MgCd2S3 (P-3m1) | M05 | computed minimum direct energy gap: 3.486 eV
TaNi2Ag (P4/mmm) | PBEsol (remark: without LO-TO splitting) | maximum zone-center phonon frequency (no LO-TO splitting): 212 1/cm
Pd5Mg (Cmmm) | HSE06 | volume: 15.1 Å3/atom
Mg2Y3In (P-3m1) | MS-PBEl | electronic density of states near the Fermi level (within about 0.4 eV): 0.782 states/eV per atom
rock-salt TiC (Fm-3m), -1.5% uniaxial strain along [001] | PET-MAD-S 1.6 (machine-learned potential) | frequency of the lowest Γ-point optical mode (negative values denote imaginary frequencies): 460.6 1/cm
CdI2-type silicon disulfide | HSE06+D3(BJ) | computed band gap: 2.24 eV
Ba4Ga4AlSi3 (I-42m) | vdW-DF2 (remark: doubtful: it includes the strain energy of another functional's geometry) | mixing energy relative to BaGaAl and BaGaSi in the P4/nmm structure: 11.10 meV per atom
In3N2P (I-4m2) | PET-OMAD-S (machine-learned potential) | frequency of the lowest Γ-point optical mode (negative values denote imaginary frequencies): 67.84 1/cm
AlB7N8 (P3m1), -0.5% biaxial strain in the (0001) plane | PET-OMat-S (machine-learned potential) | directionally averaged lattice thermal conductivity κL at room temperature: 248.7 W m-1 K-1 | lattice thermal conductivity κ⊥ (normal to c) at room temperature: 325.4 W m-1 K-1 | c-axis lattice thermal conductivity at room temperature: 95.43 W m-1 K-1 | average lattice thermal conductivity of the isotopically pure crystal at room temperature: 327.9 W m-1 K-1
CaPt2GaSi (I4mm) | PBEsol | ρ0λ along c: 15.79 10⁻¹⁶ Ω m²
Co4Rh (I4/m), +1% isotropic strain within the (001) plane | LDA | net spin moment: 1.47 μB per atom
Bi2OS2 (P4/nmm), +4.5% shear strain between [001] and [100] | r2SCAN+D3(BJ) (remark: without LO-TO splitting) | maximum zone-center phonon frequency (no LO-TO splitting): 485 1/cm
Ca3Se2Te (P-3m1) | LDA | E_form: -1.95 eV/atom
WAlC2 (P3m1) | TM | E_form: 0.36 eV/atom
Zr2VIn (P4/mmm) | HSE06 (remark: without LO-TO splitting) | maximum zone-center phonon frequency (no LO-TO splitting): 216 1/cm
B7P2N3Sb2 (R3m) | HSE06 | E_form: 0.31 eV/atom